{"compound": "Ti3VS8", "space_group": "Immm", "method": "MACE-MPA-0 (machine-learned potential)", "volume per atom [Å^3/atom]": 19.0}